Simulation summary

crystal  symmetry  case  method  work function [eV]
strontium bismuth tantalum oxide (SrBiTaO6)  P-31c  (10-10) surface, terminated by Bi (out of BiTa) over a half layer of O, a half layer of O, Ta (out of BiTa) and Sr2O4  r²SCAN  6.18